First-principles data

Sr2CaSnO in P4/mmm by r2SCAN+rVV10 → modulus of rigidity 44.0 GPa, modulus of elasticity in tension 104 GPa, Poisson's ratio σ 0.18, crystal density 4.59 g cm⁻³, bulk modulus B 53.9 GPa, universal elastic anisotropy index 0.15